DFT results

Calculations on SbBO3 (Cc) with DFT-r2SCAN yield a crystal density of 3.94 g/cm³, a formation energy with respect to competing phases of 50 meV/atom and an E_coh per atom of 5.39 eV atom⁻¹. Calculations on ZnSb2Br2 (R-3m) with rev-vdW-DF2 yield a crystal density of 5.14 g/cm³ and a formation energy with respect to competing phases of 108 meV/atom. With r2SCAN+rVV10, we obtain for BP2Rb3 (C2/c) a crystal density of 2.87 g/cm³, a formation energy with respect to competing phases of -120 meV/atom and an E_coh per atom of 3.19 eV atom⁻¹. Calculations on BaFO3V (Pnma) with DFT-r2SCAN yield a crystal density of 4.96 g/cm³ and a formation energy with respect to competing phases of 34 meV/atom. Calculations on O4PY (I-42m) with DFT-r2SCAN yield a crystal density of 4.30 g/cm³, a formation energy with respect to competing phases of 81 meV/atom and an E_coh per atom of 6.36 eV atom⁻¹. Measurements on O4PY (I41/amd) find a density of 4.31 g/cm³. With DFT-r2SCAN, we obtain for BiNi3S3 (C2) a crystal density of 6.52 g/cm³, a formation energy with respect to competing phases of 76 meV/atom, an E_coh per atom of 3.93 eV atom⁻¹ and a DOS at E_F of 0.42 per eV per atom. Calculations on Ac4Rh3 (I-43d) with DFT-r2SCAN yield a crystal density of 9.98 g/cm³, a formation energy with respect to competing phases of 20 meV/atom, an E_coh per atom of 5.01 eV atom⁻¹ and a DOS at E_F of 0.67 per eV per atom. With r2SCAN+U, we obtain for Rh2MoO6 (P42/mnm) (no spin) a crystal density of 6.85 g/cm³ and a DOS at E_F of 0.114 per eV per atom.